Computed values

Ca2YInTe5 (space group P2_1) was studied in PBE, where its lowest optical phonon at the zone centre (negative if imaginary) equals 24.98 cm⁻¹.
InAl3O6 (space group R3) was studied in SevenNet-0+D3(BJ) (machine-learned potential), where its lowest optical phonon at the zone centre (negative if imaginary) equals 168.7 cm⁻¹.
IrNiSi2 (space group P4mm) was studied in PBEsol, where its lowest optical phonon at the zone centre (negative if imaginary) equals 142.1 cm⁻¹.
CSi3 (space group P3m1) (ε_[0001] = +1%, uniaxial) was studied in PET-OMAD-S (machine-learned potential), where its lowest optical phonon at the zone centre (negative if imaginary) equals 175.2 cm⁻¹.
TiNbS4 (space group Cmmm) was studied in GFN1-xTB (tight binding), where its lowest optical phonon at the zone centre (negative if imaginary) equals -27.24 cm⁻¹.
Within r²SCAN+rVV10, 2H delafossite CuInO2 (-3.6% biaxial strain parallel to (0001), zero out-of-plane strain) is found to have a lowest optical phonon at the zone centre (negative if imaginary) of 24.09 cm⁻¹.
Within MACE-MPA-0 (machine-learned potential), In8O8STe3 (space group P4/mmm) is found to have a lowest optical phonon at the zone centre (negative if imaginary) of -134.7 cm⁻¹.
ScGaAlN3 (space group Imm2) was studied in SevenNet-l3i5 (machine-learned potential), where its lowest optical phonon at the zone centre (negative if imaginary) equals 103.2 cm⁻¹.
A two-dimensional crystal of GaS (+1% in-plane uniaxial strain perpendicular to the shortest lattice vector, other dimensions fixed) was studied in PBE, where its lowest optical phonon at the zone centre (negative if imaginary) equals 67.58 cm⁻¹.
InSn (space group P6_3/mmc) (under biaxial strain of -0.5% in the (11-20) plane) was studied in PBE+D3(BJ), where its lowest optical phonon at the zone centre (negative if imaginary) equals 73.70 cm⁻¹.
LaLuIn2O6 (space group I-42m) was studied in SevenNet-l3i5 (machine-learned potential), where its lowest optical phonon at the zone centre (negative if imaginary) equals -246.3 cm⁻¹.
Within PBE, rutile SnO2 (space group P4_2/mnm) (shear strain of +0.75% between the [100] and [001] directions) is found to have a lowest optical phonon at the zone centre (negative if imaginary) of 109.0 cm⁻¹.